DFT results

r²SCAN predicts that an O atom (bonded to 2 In and 2 Zn; 3.62 Å from the defect) at an O vacancy (charge +2; the missing O was bonded to 3 In; nearest metals In at 2.5 Å, In at 2.6 Å, In at 3.0 Å, Zn at 3.2 Å and Zn at 3.4 Å) in a-In–Ga–Zn–O with cation ratio In:Ga:Zn = 3:1:2 (remark: not checked against measurements; a learned potential made the glass; without the cell's charged background, about 0.2 eV higher per unit of positive charge; with the core hole its sign may differ) has an initial-state ΔBE(O 1s) vs. the O mean in the defect-free film of 0.00 eV and a defect-induced initial-state shift in the O 1s binding energy of the same atom of 0.08 eV.

DD-PBE0 on HSE06 geometries gives Ag_{Si} in 4H-CSi (4H polytype, charge 0, spin 3/2, on the hexagonal site of Si, about C3v symmetry, nucleus: Ag with 4 C at 2.14 to 2.15 Å, part of the defect and with the most spin) (remark: transition-metal guests' couplings missed their lab check; the orbital term is left out, and may be large) a (A∥ − A_iso)/2 for ¹⁰⁷Ag of -0.02 MHz.